Calculated properties

MS0 predicts that the N(C)[0] defect in Y4CNO2 (I4/mmm) (32-atom cell, from the pure elements) (remark: doubtful: it includes the strain energy of another functional's geometry) has a ΔEf of -2.26 eV. r2SCAN meta-GGA predicts that the V(Mg)[0] defect in AlZn3Mg2 (R-3m) (24-atom cell, from the pure elements) has a ΔEf of 0.88 eV. PET-MAD-S 1.6 (machine-learned potential) gives the V(W)[0] defect (12-fold site) in W3Nb (P42/mmc) (32-atom cell, Nb-rich) a ΔEf of 3.41 eV. HSE06 hybrid DFT predicts that the V(Na)[0] defect in Mg2NaCsSb2 (P4mm) (24-atom cell, from the pure elements) (remark: doubtful: it includes the strain energy of another functional's geometry) has a ΔEf of 1.54 eV.